Computed values

Q: What does r²SCAN give for Sr2Pt2O7 (space group Fd-3m)?
A: The L* value is 53, the CIELAB red-green coordinate a* is 1, the CIELAB b* is -16 and the chroma (C*ab) is 16.

Q: What does r²SCAN give for HfPdZn11 (space group C2/m, monoclinic)?
A: The L* value is 80, the CIELAB red-green coordinate a* is 2, the CIELAB b* is 3 and the chroma (C*ab) is 3.

Task: estimate the r²SCAN+rVV10 result for Ru2I5Cl (space group Amm2).
Answer: L* value 64, CIELAB red-green coordinate a* -5, CIELAB b* 5 and chroma (C*ab) 7

Q: What does r²SCAN give for Sr5Pd2Ag (space group I4/mcm, tetragonal)?
A: The L* value is 80, the CIELAB red-green coordinate a* is 0.00, the CIELAB b* is 9 and the chroma (C*ab) is 9.

Task: estimate the r²SCAN result for SmRe4Si2 (space group P42/mnm).
Answer: L* value 76, CIELAB red-green coordinate a* 0.00, CIELAB b* -4 and chroma (C*ab) 4

Task: estimate the r²SCAN result for D019 MgCd3.
Answer: L* value 95, CIELAB red-green coordinate a* 0.00, CIELAB b* -1 and chroma (C*ab) 1

Task: estimate the r²SCAN+rVV10 result for SrRhBi2 (space group P4/nmm, tetragonal).
Answer: L* value 80, CIELAB red-green coordinate a* 1, CIELAB b* 14 and chroma (C*ab) 14

Task: estimate the r²SCAN result for LaYIn6 (space group P-6m2).
Answer: L* value 87, CIELAB red-green coordinate a* 0.00, CIELAB b* 7 and chroma (C*ab) 7